compound, system, functional, remark, high-frequency dielectric constant perpendicular to the c axis, ε∞ (E ∥ c)
B-doped wurtzite AlN with B on 25% of cation sites, "zero pressure, one Al36B12N48 SQS", DFT-PBEsol, the same calculation in r2SCAN+rVV10 missed its lab check, 4.74, 4.98
Ga-doped wurtzite Al0.75Sc0.25N with Ga on 8.33% of cation sites, "zero pressure, one Al32Sc12Ga4N48 SQS", r2SCAN+rVV10, this method missed its lab check, 4.88, 5.09
"wz-AlN:Sr,Ti with 4.17% Sr and 4.17% Ti as percentages of all cation sites", "zero pressure, one Al44Sr2Ti2N48 SQS", r2SCAN+rVV10, this method missed its lab check, 4.49, 4.70
Lu-doped wurtzite GaN with Lu on 16.7% of cation sites, "(0001) film, ε_xx = ε_yy = +3%, single SQS cell (Ga40Lu8N48)", r2SCAN+rVV10, this method missed its lab check, 5.86, 5.87
wurtzite GaN with Mg on 16.7% of the cation sites and Zr on 16.7% of the cation sites, "stress-free, one quasi-random Ga32Mg8Zr8N48 cell", DFT-HSE06, the same calculation in r2SCAN+rVV10 missed its lab check, 5.37, 5.52
Y-doped wurtzite GaN with Y on 33.3% of cation sites, "(0001) film, ε_xx = ε_yy = +2%, single SQS cell (Ga32Y16N48)", r2SCAN+rVV10, this method missed its lab check, 6.12, 6.09
B-doped wurtzite GaN with B on 8.33% of cation sites, "(0001) film, ε_xx = ε_yy = 0%, single SQS cell (Ga44B4N48)", DFT (LDA), the same calculation in r2SCAN+rVV10 missed its lab check, 5.63, 5.81
hexagonal wurtzite AlN, "(0001) film, biaxial in-plane strain of +2%", DFT (LDA), the same calculation in r2SCAN+rVV10 missed its lab check, 4.51, 4.69
wurtzite AlN alloyed with Mg at 8.33% of the metal sites and O at 8.33% of the non-metal sites, "zero pressure, one Al44Mg4N44O4 SQS", DFT-HSE06, the same calculation in r2SCAN+rVV10 missed its lab check, 4.02, 4.19
wurtzite-structure AlN with 6.25% anion-site occupancy by oxygen and 2.08% charge-compensating metal-site vacancies, "film orientation: (0001), biaxial strain: -3%, cell: Al47N45O3", r2SCAN+rVV10, this method missed its lab check, 4.03, 4.28
"hexagonal wurtzite GaN containing scandium on 16.7% of cation sites, arranged as whole columns along [0001]", "Ga40Sc8N48 supercell, zero stress", DFT-HSE06, the same calculation in r2SCAN+rVV10 missed its lab check, 5.24, 5.34
Sc-doped wurtzite AlN with Sc on 16.7% of cation sites, "(0001) film, ε_xx = ε_yy = -1%, single SQS cell (Al40Sc8N48)", DFT-PBEsol, the same calculation in r2SCAN+rVV10 missed its lab check, 4.97, 5.23
Gd-doped wurtzite AlN with Gd on 16.7% of cation sites, "(0001) film, ε_xx = ε_yy = -1%, single SQS cell (Al40Gd8N48)", DFT (LDA), the same calculation in r2SCAN+rVV10 missed its lab check, 5.21, 5.35
"wz-AlN:Ca,Hf with 25% Ca and 25% Hf as percentages of all cation sites", "zero pressure, one Al24Ca12Hf12N48 SQS", DFT (LDA), the same calculation in r2SCAN+rVV10 missed its lab check, 5.68, 5.96
Al-doped wurtzite Ga0.75Sc0.25N with Al on 50% of cation sites, "zero pressure, one Al24Sc12Ga12N48 SQS", DFT-PBEsol, the same calculation in r2SCAN+rVV10 missed its lab check, 5.50, 5.74
wurtzite GaN with Mg on 8.33% of the cation sites and Zr on 8.33% of the cation sites, "(0001) film at -2% biaxial strain, one quasi-random Ga40Mg4Zr4N48 cell", DFT-r2SCAN, the same calculation in r2SCAN+rVV10 missed its lab check, 5.48, 5.77